With PBEsol on HSE06 geometries, we obtain for Cd on Ga's site in wurtzite GaN in P63mc (charge 0, spin 1/2, about Cs symmetry, nucleus: Ga with 4 N at 1.94 to 1.95 Å, 1.95 Å from the atom with the most spin) a quadrupole coupling eQVzz/h of ⁶⁹Ga of 7.79 MHz and a net spin on the atom (in its Voronoi cell) of 0.000 electrons.